Calculated properties

| Compound | Case | Theory | Remark | ¹⁷O quadrupolar coupling constant C_Q [MHz] | η (EFG) |
|---|---|---|---|---|---|
| amorphous InGaZnO4 of low density (4.75 g/cm³) | O atom (bonded to 2 In, 1 Ga and 1 Zn; 3.03 Å from the defect) at an O vacancy (charge 0; the missing O was bonded to 2 In and 1 Ga; nearest metals Ga at 1.9 Å, In at 1.9 Å, In at 2.4 Å, Zn at 3.3 Å and Zn at 3.4 Å) | DFT-r2SCAN | such values missed their lab check; a learned potential made the glass; the structure isn't a minimum in HSE06 | -2.29 | 0.38 |